DFT results

r-boron nitride (R3m), neutral missing nitrogen atom, 32-atom supercell by r2SCAN+rVV10 → largest on-site spin moment 0.102 Bohr magnetons